## Si3H8 adsorbed on Si-terminated CoSi2(111) precovered with 3.6 CO per nm², 1.12 nm² cell
rev-vdW-DF2 results
sum of net atomic Bader charges over the adsorbate: 0.01 e
change in work function due to adsorption: -0.23 eV
highest harmonic vibrational frequency of the adsorbate: 2168 1/cm

## CH2C(O)O/Ir(100) adsorption system
rev-vdW-DF2 results
sum of net atomic Bader charges over the adsorbate: -0.73 e
Δφ on adsorption at 1.19 nm² per adsorbate: -0.26 eV
highest harmonic vibrational frequency of the adsorbate: 3100 1/cm

## Al(CH3)2 on Al/Co-terminated CoAl(110) in the presence of preadsorbed chlorine (6.6 × 10¹⁴ atoms/cm²), 0.91 nm² cell
rev-vdW-DF2 results
sum of net atomic Bader charges over the adsorbate: 0.85 e
change in work function due to adsorption: -0.18 eV
highest harmonic vibrational frequency of the adsorbate: 3008 1/cm

## Sc(CH3C(O)CHC(CH2)O)(acac) adsorbed on Sc/Si-terminated ScSi(010) (axes c < a < b), acac: acetylacetonate
rev-vdW-DF2 results
sum of net atomic Bader charges over the adsorbate: -1.53 e
Δφ on adsorption at 1.6 nm² per adsorbate: -0.06 eV
highest harmonic vibrational frequency of the adsorbate: 3112 1/cm

## IrCl(CO)3 on Al/Ir-terminated IrAl(110) in the presence of preadsorbed CH3 (5.9 × 10¹⁴ cm⁻²), 1.02 nm² cell
rev-vdW-DF2 results
sum of net atomic Bader charges over the adsorbate: -1.02 e
change in work function due to adsorption: 0.63 eV
highest harmonic vibrational frequency of the adsorbate: 2026 1/cm

## Cl* on Si-terminated Mo3Si(110) pre-covered with 4.4 Cl nm⁻², 1.35 nm² cell
rev-vdW-DF2 results
sum of net atomic Bader charges over the adsorbate: -0.53 e
change in work function due to adsorption: 0.12 eV
highest harmonic vibrational frequency of the adsorbate: 274 1/cm

## Al(CH3CH(CH2)CH3)3I adsorbed on Al/Cu-terminated θ-CuAl2(101)
rev-vdW-DF2 results
sum of net atomic Bader charges over the adsorbate: -0.74 e
Δφ on adsorption at 1.88 nm² per adsorbate: -0.01 eV
highest harmonic vibrational frequency of the adsorbate: 3006 1/cm

## SiH3SiHSiH3 adsorbed on Ru/Si-terminated CsCl-type RuSi(110) precovered with 2.1 tmm per nm², 0.97 nm² cell, tmm: trimethylenemethane
rev-vdW-DF2 results
remark: the surface itself rearranges; a bond is so stretched that an adsorbate may be little more than its pieces; the layer rearranges into a higher form than its reference, and a lower one may exist
sum of net atomic Bader charges over the adsorbate: 0.21 e
change in work function due to adsorption: -0.07 eV
highest harmonic vibrational frequency of the adsorbate: 2073 1/cm